According to PBEsol, hafnium ruthenium nitride (HfRu3N4) (Pm-3m) (remark: without LO-TO splitting) has a highest phonon wavenumber at q = 0 (without LO–TO splitting) of 472 cm^-1.
At the r²SCAN+D3(BJ) level, monochlorogermane (GeH3Cl) (Cmc21) (at 4.5 gigapascals) (remark: without LO-TO splitting) shows a highest phonon wavenumber at q = 0 (without LO–TO splitting) of 2303 cm^-1.